First-principles data

When fluorite-type LaH2 [Fm-3m] is calculated with rSCAN, the density of states N(E) averaged over approximately EF ± 0.2 eV is 0.303 states/eV per atom and the average vF is 5.353 10⁵ m/s.